Calculated properties

According to LAK ΔSCF on r2SCAN geometries, a Ga atom (with a share of the trapped electrons; neighbours O at 1.87, 1.87 and 1.93 Å; nearest metal In at 2.59 Å; 1.82 Å from the defect) at an O vacancy (charge 0; the missing O was bonded to 3 In and 1 Ga; nearest metals In at 1.5 Å, Ga at 1.8 Å, In at 2.6 Å, In at 2.7 Å and Ga at 3.2 Å) in amorphous InGaZnO4 of low density (5.53 g/cm³) (remark: not checked against measurements; a learned potential made the glass; includes a lasting rearrangement of the glass) has a core-level Ga 2p binding-energy shift (relative to its element's mean in the defect-free film) of -0.33 eV.